Calculations on H_i in a melt-quenched a-InGaZnO4 model, dT/dt = -3 K/ps during the quench (168-atom cell, configuration 8) with hybrid DFT (HSE06) (remark: a learned potential made the glass; the activation energy is too high, to judge by measurements) yield a long-range E_m from the lowest-energy site in the +1 charge state of 1.26 eV.